Calculated properties

compound; system; method; remark; ¹⁷O quadrupole coupling constant (C_Q) [MHz]; quadrupole asymmetry parameter η
a-InGaZnO4 model prepared by cooling at 3 K/ps; "O atom (neighbours Zn at 1.98 Å (which has 4 O), In at 2.08 Å (5 O), In at 2.13 Å (5 O), In at 2.54 Å (4 O); 3.09 Å from the defect) at an O vacancy (charge 0; the missing O was bonded to 3 In; nearest metals In at 1.9 Å, In at 2.0 Å, In at 2.1 Å, Zn at 2.9 Å and Ga at 3.4 Å)"; LAK on r2SCAN geometries; "such values missed their lab check; a learned potential made the glass"; -2.59; 0.57